First-principles data

clean wz-ZnO(10-10) surface, ordered monolayer of the amine C10H6F17N (R-NH2 → RNH2*, R = 1H,1H,2H,2H-perfluorodecyl), 1.99 molecules per nm², 1 per cell; rev-vdW-DF2 (remark: this kind of calculation missed its lab check; such tilts were far too large); inclination of the molecular tails to the surface normal: 62 deg
bare Rh(111), ordered monolayer of the phosphonic acid C18H39O3P (R-PO(OH)2 → RPO3H* + ½ H2, R = octadecyl), 3.22 molecules per nm², 1 per cell; rev-vdW-DF2 (remark: this kind of calculation missed its lab check; such tilts were far too large); inclination of the molecular tails to the surface normal: 55 deg
bare (100) surface of TiN, ordered monolayer of the thiol C11H25NS (R-SH → RS* + ½ H2, R = 11-aminoundecyl), 3.74 molecules per nm², 1 per cell; rev-vdW-DF2 (remark: this kind of calculation missed its lab check; such tilts were far too large); inclination of the molecular tails to the surface normal: 54 deg
pristine (111) facet of Au, ordered monolayer of the sulfonic acid C10H5F17O3S (R-SO3H → RSO3* + ½ H2, R = 1H,1H,2H,2H-perfluorodecyl), 2.75 molecules per nm², 1 per cell; rev-vdW-DF2 (remark: this kind of calculation missed its lab check; such tilts were far too large; without the herringbone reconstruction); inclination of the molecular tails to the surface normal: 49 deg
pristine (0001) facet of Ru, ordered monolayer of the phosphonic acid C10H6F17O3P (R-PO(OH)2 → RPO3H* + ½ H2, R = 1H,1H,2H,2H-perfluorodecyl), 2.27 molecules per nm², 1 per cell; rev-vdW-DF2 (remark: this kind of calculation missed its lab check; such tilts were far too large); inclination of the molecular tails to the surface normal: 54 deg